We ran r²SCAN+rVV10 on C12H14N2O (P-1) and found that its mean Bader charge (C) is 0.23 e, its mean Bader charge (H) is 0.07 e, its mean Bader charge (O) is -1.19 e and its mean Bader charge (N) is -1.26 e.